First-principles data

We ran r2SCAN meta-GGA on an O atom (neighbours Zn at 1.91 Å (which has 4 O), In at 2.09 Å (5 O), In at 2.11 Å (5 O); 2.46 Å from the defect) at an O vacancy (charge 0; the missing O was bonded to 2 In and 1 Ga; nearest metals Ga at 1.5 Å, In at 1.7 Å, In at 2.5 Å, Ga at 2.8 Å and Zn at 3.1 Å) in amorphous mixed oxide of indium, gallium and zinc in the atomic proportions 2:3:1 (remark: not checked against measurements; a learned potential made the glass; with the core hole its sign may differ) and found that its initial-state O 1s core-level binding energy shift relative to the O average in the defect-free film is 0.20 eV and its defect-induced initial-state shift in the O 1s binding energy of the same atom is 0.57 eV.

We ran r2SCAN meta-GGA on an O atom (bonded to 3 In and 1 Zn; 3.71 Å from the defect) at an O vacancy holding two H (charge 0; as two H on metals; the missing O was bonded to 3 In and 1 Zn; nearest metals In at 2.1 Å, In at 2.1 Å, Zn at 2.3 Å, In at 2.5 Å and Zn at 2.9 Å) in amorphous mixed oxide of indium, gallium and zinc in the atomic proportions 3:1:1 (remark: not checked against measurements; a learned potential made the glass; with the core hole its sign may differ) and found that its initial-state O 1s core-level binding energy shift relative to the O average in the defect-free film is 0.30 eV and its defect-induced initial-state shift in the O 1s binding energy of the same atom is -0.06 eV.

We ran r2SCAN meta-GGA on an O atom (bonded to 1 Ga and 2 Zn; 3.37 Å from the defect) at an O vacancy holding one H (charge +1; as H on metal; the missing O was bonded to 1 Ga and 3 Zn; nearest metals Ga at 1.9 Å, Zn at 2.0 Å, Zn at 2.5 Å, Zn at 2.6 Å and Zn at 3.5 Å) in a-Ga-Zn-O (cation ratio Ga:Zn = 1:2) (remark: not checked against measurements; a learned potential made the glass; without the cell's charged background, about 0.2 eV higher per unit of positive charge; with the core hole its sign may differ) and found that its initial-state O 1s core-level binding energy shift relative to the O average in the defect-free film is 0.43 eV and its defect-induced initial-state shift in the O 1s binding energy of the same atom is 0.06 eV.

When an O atom (bonded to 2 In and 2 Ga; 3.41 Å from the defect) at interstitial H (charge -1; as a hydroxyl; nearest metals Zn at 2.3 Å, Ga at 2.3 Å, In at 2.5 Å, Ga at 2.8 Å and Ga at 3.0 Å) in amorphous mixed oxide of indium, gallium and zinc in the atomic proportions 1:4:1 is calculated with r2SCAN meta-GGA (remark: not checked against measurements; a learned potential made the glass; metals trap two of the electrons, and in HSE06 such forms are almost never as stable as charge +1; without the cell's charged background, about 0.2 eV higher per unit of positive charge; with the core hole its sign may differ), the initial-state O 1s core-level binding energy shift relative to the O average in the defect-free film is 0.15 eV and the defect-induced initial-state shift in the O 1s binding energy of the same atom is -0.10 eV.